Calculated properties

* Au (gold) in No. 225, freestanding 2.38-nm-thick (111)-oriented thin film, 10 atomic layers, 300 K, current along [1-21]: r2SCAN meta-GGA (remark: not checked against measurements) ballistic conductance per unit width 25.8 G₀/nm, Sharvin conductance per unit area 0.838 ×10¹⁵ S/m², Sharvin conductance per unit area relative to the bulk value 0.968, σ/σ_bulk (same constant τ) 0.964
* Rh (rhodium) in No. 225, freestanding 0.66-nm-thick (111)-oriented thin film, 3 atomic layers, with 8 Cl atoms/nm² adsorbed in an ordered layer on the top face, 300 K, current along [10-1]: PBEsol on rescaled r2SCAN geometries (remark: not checked against measurements; the adsorbed atoms are so close that they probably repel and overlap) ballistic conductance per unit width 13.5 G₀/nm, Sharvin conductance per unit area 1.60 ×10¹⁵ S/m², Sharvin conductance per unit area relative to the bulk value 0.687, σ/σ_bulk (same constant τ) 0.443, fraction of the adsorbate-free film's ballistic conductance along the same lattice direction 0.756
* RuAl (ruthenium aluminide) in No. 221, freestanding 2.95-nm-thick (110)-oriented thin film, 14 atomic layers, 300 K, current along [001]: PBEsol + non-self-consistent spin-orbit coupling on rescaled r2SCAN geometries (remark: not checked against measurements; functionals differ widely on its moments) ballistic conductance per unit width 44.4 G₀/nm, Sharvin conductance per unit area 1.17 ×10¹⁵ S/m², Sharvin conductance per unit area relative to the bulk value 0.923, σ/σ_bulk (same constant τ) 0.757
* Pd2Si (palladium silicide) in No. 189, freestanding 0.65-nm-thick (11-20)-oriented thin film, 10 atomic layers, unlike faces with the top one Pd-terminated and cut 0.44 Å above the next Pd layer, 300 K, current along [1-100]: RPBE on rescaled r2SCAN geometries (remark: not checked against measurements) ballistic Landauer conductance per unit width at μ − EF = -0.2 eV 3.82 G₀/nm, ballistic Landauer conductance per unit width at μ − EF = -0.1 eV 3.89 G₀/nm, ballistic Landauer conductance per unit width at μ − EF = +0.1 eV 2.94 G₀/nm, ballistic Landauer conductance per unit width at μ − EF = +0.2 eV 2.39 G₀/nm
* Ir (iridium) in No. 225, freestanding 0.41-nm-thick (110)-oriented thin film, 3 atomic layers, 300 K, current along [1-10]: r2SCAN meta-GGA (remark: not checked against measurements) ballistic conductance per unit width 8.67 G₀/nm, Sharvin conductance per unit area 1.64 ×10¹⁵ S/m², Sharvin conductance per unit area relative to the bulk value 0.820, σ/σ_bulk (same constant τ) 0.651
* TiAl (titanium aluminide) in No. 123, freestanding 1.02-nm-thick (001)-oriented thin film, indices of the four-atom cell, 5 atomic layers, both faces Al-terminated, 300 K, current along [100]: PBEsol on rescaled r2SCAN geometries (remark: not checked against measurements) ballistic Landauer conductance per unit width at μ − EF = -0.2 eV 11.3 G₀/nm, ballistic Landauer conductance per unit width at μ − EF = -0.1 eV 12.2 G₀/nm, ballistic Landauer conductance per unit width at μ − EF = +0.1 eV 6.26 G₀/nm, ballistic Landauer conductance per unit width at μ − EF = +0.2 eV 4.12 G₀/nm
* ZrN (zirconium nitride) in No. 225, freestanding 1.72-nm-thick (111)-oriented thin film, 13 atomic layers, both faces Zr-terminated, 300 K, current along [1-21]: PBEsol on rescaled r2SCAN geometries (remark: not checked against measurements; functionals differ widely on its moments; another spin state competes) ballistic conductance per unit width 17.4 G₀/nm, Sharvin conductance per unit area 0.790 ×10¹⁵ S/m², Sharvin conductance per unit area relative to the bulk value 0.687, σ/σ_bulk (same constant τ) 0.306, majority-spin ballistic conductance fraction G_maj/(G_maj + G_min) 50 %
* NiSi in Pnma, free-standing 1.17 nm thick (010) film, 7 atomic layers, with 3.5 O atoms/nm² adsorbed in an ordered layer on the top face, 300 K, current along [001]: PBEsol on rescaled r2SCAN geometries (remark: not checked against measurements) ballistic Landauer conductance per unit width at μ − EF = -0.2 eV 4.73 G₀/nm, ballistic Landauer conductance per unit width at μ − EF = -0.1 eV 5.20 G₀/nm, ballistic Landauer conductance per unit width at μ − EF = +0.1 eV 5.48 G₀/nm, ballistic Landauer conductance per unit width at μ − EF = +0.2 eV 5.09 G₀/nm